DFT results

Q: What does r2SCAN+rVV10 give for the reaction Se-Se + HF → Se-F + H-Se of one molecule with one Se-Se bond in As2Se3 glass (at one 2.35 Å bond picked for a low transition state, for a low product and as typical, with the attacked Se bonded to 1 Se and 1 As, and the leaving Se to 1 Se and 1 As at an angle of 101° to the bond, in the product) (remark: a learned potential made the glass; other bonds change too; the attacked bond doesn't fully break)?
A: The QTAIM charge of the attacked Se center is 0.02 e, the atoms-in-molecules (AIM) net charge of the leaving selenium is 0.06 e, the Bader effective charge of the F atom originating from the molecule is -0.72 e and the partial charge (Bader) on the transferred H is -0.01 e.